First-principles data

Within PBEsol on HSE06 bands with spin–orbit coupling, KYS₂ (R3̄m) is found to have an electron mobility at 300 K (mean over directions) of 35.20 cm²/(V s), an electron mobility at 300 K (in the basal plane) of 38.77 cm²/(V s) and an electron mobility at 300 K (along c) of 28.07 cm²/(V s). Within PBEsol on HSE06 bands with spin–orbit coupling, zinc-blende beryllium selenide is found to have an electron mobility at 300 K (mean over directions) of 556.0 cm²/(V s) and a hole mobility at 300 K (mean over directions) of 281.3 cm²/(V s). half-Heusler HfPtGe (+1% (110) biaxial strain) was studied in PBEsol on HSE06 bands with spin–orbit coupling, where its electron mobility at 300 K (mean over directions) equals 63.81 cm²/(V s), its electron mobility at 300 K (in the strained plane, on average) equals 66.92 cm²/(V s), its electron mobility at 300 K (normal to the strained plane) equals 57.59 cm²/(V s), its hole mobility at 300 K (mean over directions) equals 308.4 cm²/(V s), its hole mobility at 300 K (in the strained plane, on average) equals 207.3 cm²/(V s) and its hole mobility at 300 K (normal to the strained plane) equals 510.6 cm²/(V s). gallium(III) nitride (-0.8% (112̄0) biaxial strain) was studied in PBEsol on HSE06 bands with spin–orbit coupling, where its electron mobility at 300 K (mean over directions) equals 1528 cm²/(V s), its electron mobility at 300 K (in the strained plane, on average) equals 1468 cm²/(V s), its electron mobility at 300 K (normal to the strained plane) equals 1648 cm²/(V s), its hole mobility at 300 K (mean over directions) equals 78.31 cm²/(V s), its hole mobility at 300 K (in the strained plane, on average) equals 90.44 cm²/(V s) and its hole mobility at 300 K (normal to the strained plane) equals 54.07 cm²/(V s). When GaN (2H, P63mc) is measured, the electron mobility is 900 cm²/(V s) (1e+16 carriers per cm³, 300 K, n-type, donor doping 1e16 cm-3). When unstrained GaN (hexagonal, P63mc) is measured, the hole mobility is 10 cm²/(V s) (300 K). CdMgS2 (R3m) was studied in PBEsol on HSE06 bands with spin–orbit coupling, where its electron mobility at 300 K (mean over directions) equals 269.7 cm²/(V s), its electron mobility at 300 K (in the basal plane) equals 274.2 cm²/(V s), its electron mobility at 300 K (along c) equals 260.7 cm²/(V s), its hole mobility at 300 K (mean over directions) equals 19.83 cm²/(V s), its hole mobility at 300 K (in the basal plane) equals 26.75 cm²/(V s) and its hole mobility at 300 K (along c) equals 5.979 cm²/(V s). rock-salt MgS (Fm-3m) (-1.5% uniaxial strain along [110]) was studied in PBEsol on HSE06 bands with spin–orbit coupling, where its electron mobility at 300 K (mean over directions) equals 142.5 cm²/(V s), its electron mobility at 300 K (along the stress) equals 136.8 cm²/(V s), its electron mobility at 300 K (across the stress, on average) equals 145.3 cm²/(V s), its hole mobility at 300 K (mean over directions) equals 24.78 cm²/(V s), its hole mobility at 300 K (along the stress) equals 47.79 cm²/(V s) and its hole mobility at 300 K (across the stress, on average) equals 13.28 cm²/(V s). Within PBEsol on HSE06 bands with spin–orbit coupling, AlBN₂ (R3m) (+1.5% (0001) biaxial strain) is found to have an electron mobility at 300 K (mean over directions) of 194.3 cm²/(V s), an electron mobility at 300 K (in the strained plane, on average) of 168.2 cm²/(V s) and an electron mobility at 300 K (normal to the strained plane) of 246.5 cm²/(V s). zinc-blende cadmium selenide was studied in PBEsol on HSE06 bands with spin–orbit coupling, where its electron mobility at 300 K (mean over directions) equals 750.2 cm²/(V s) and its hole mobility at 300 K (mean over directions) equals 50.62 cm²/(V s). In the lab, it shows an electron mobility of 500 cm²/(V s) (β, single crystal, 300 K, largest measured, nearly pure) and a hole mobility of 10 cm²/(V s) (zincblende, intrinsic). Within PBEsol on HSE06 bands with spin–orbit coupling, cubic lithium sulphide (+2.4% (111) biaxial strain) is found to have an electron mobility at 300 K (mean over directions) of 109.1 cm²/(V s), an electron mobility at 300 K (in the strained plane, on average) of 107.2 cm²/(V s) and an electron mobility at 300 K (normal to the strained plane) of 113.1 cm²/(V s). Within PBEsol on HSE06 bands with spin–orbit coupling, ordered Mg₀.₅Zn₀.₅O (P4/mmm) (+1.5% shear deformation between [001] and [100]) is found to have an electron mobility at 300 K (mean over directions) of 314.9 cm²/(V s). ScAlN2 (R-3m) was studied in PBEsol on HSE06 bands with spin–orbit coupling (remark: doubtful), where its electron mobility at 300 K (mean over directions) equals 517.9 cm²/(V s), its electron mobility at 300 K (in the basal plane) equals 504.4 cm²/(V s), its electron mobility at 300 K (along c) equals 544.7 cm²/(V s), its hole mobility at 300 K (mean over directions) equals 326.8 cm²/(V s), its hole mobility at 300 K (in the basal plane) equals 179.3 cm²/(V s) and its hole mobility at 300 K (along c) equals 621.7 cm²/(V s). Within PBEsol on HSE06 bands with spin–orbit coupling, wurtzite indium(III) phosphide (P6₃mc) (remark: doubtful) is found to have an electron mobility at 300 K (mean over directions) of 3243 cm²/(V s), an electron mobility at 300 K (in the basal plane) of 3079 cm²/(V s), an electron mobility at 300 K (along c) of 3571 cm²/(V s) and a hole mobility at 300 K (in the basal plane) of 156.6 cm²/(V s). Experimentally, InP (F-43m) has an electron mobility of 4500 cm²/(V s) (298 K, representative value). Experimentally, InP (phase not stated) has an electron mobility of 4600 cm²/(V s) (single crystal, 298 K, typical bulk value) and a hole mobility of 150 cm²/(V s) (high-purity, undoped). Experimentally, InP (sphalerite, F-43m) has an electron mobility of 4600 cm²/(V s) (298 K).